Calculations on Cu2BaO2 (I41/amd) (on the lattice of SrCu2O2) with r²SCAN+D4 yield a directionally averaged hole effective mass (harmonic mean) of 0.721 mₑ.
With PET-OMat-S (machine-learned potential), we obtain for Cd3Sn2S2Se3 (R3m) a V/N of 24 Å^3/atom.
With r2SCAN, we obtain for NaPdSb (P63/mmc) a calculated density of 7.020 g/cm^3, a nearest-neighbor distance averaged over all atoms of 2.841 Å, a lattice parameter a of 4.767 Å, a c lattice constant of 6.039 Å and a mean Na-site bond distance (CN = 12) of 3.119 Å.
Calculations on Ga6As3Sb2Bi (C2/m) (on the lattice of Sc6As3Sb2Bi) with PBEsol yield a DOS near EF (about ±0.4 eV) of 0.483 states/eV per atom.
With r²SCAN+SOC, we obtain for Cu3Ag5 (I4mm) (-1% uniaxial strain along [100]) a DOS near EF (about ±0.2 eV) of 0.249 states/eV per atom.
With PET-OMat-S (machine-learned potential), we obtain for Rb2HgF6 (Fm-3m) (+0.8% uniaxial strain along [001]) an E(ε) − E(0) of 0.058 meV/atom and a uniaxial stress (+ tensile, − compressive) of 0.116 GPa.
Calculations on Ge3Cl8 (F-43c) with rVV10 yield a V/N of 29 Å^3/atom.
With OFR2, we obtain for CrRbSe2 (R-3m) a V/N of 24 Å^3/atom.
With PET-OMat-S (machine-learned potential), we obtain for InSc5Te4 (I4/m) (at 0.5 GPa) a V/N of 26 Å^3/atom.
Calculations on C26H10F4S4 (P21/c) (at 2 GPa) with LDA (remark: doubtful) yield a directionally averaged hole effective mass (harmonic mean) of 3.594 mₑ.
With revPBE0, we obtain for Nb2NaKO6 (Cm) a theoretical band gap Eg of 4.0 eV.
With optB88-vdW, we obtain for NiBiO3 (R3m) (on the lattice of BiFeO3) a total magnetic moment per atom of 0.1 μB per atom.